Compound; Symmetry; System; Method; Result
disilicon dinitride oxide; -; film with its surfaces parallel to the (110) planes, approximately 14 Å thick, with As on the outermost N sites; revPBE+D3; electron affinity 4.47 eV
fluorite-type Al2Cu; -; neutral Cu vacancy defect (VCu), in the aluminum-rich limit, using a cell of 24 atoms; PET-OMat-S (machine-learned potential); defect formation energy 1.03 eV
Cd2Ga3InO8; R-3m; -; MACE-MPA-0+D3(BJ) (machine-learned potential); "shear modulus (Hill average) 49.09 GPa; Young's modulus (Hill average) 132.5 GPa; highest zone-centre vibration of the computed cell 652.1 cm⁻¹; energy of mixing from CdIn2O4 and CdGa2O4 in the Fd-3m structure 12.07 meV/atom"
Al2Ga; C2/m; (100)-oriented surface, 21.1 Å slab; rSCAN; calculated band gap 0.00 eV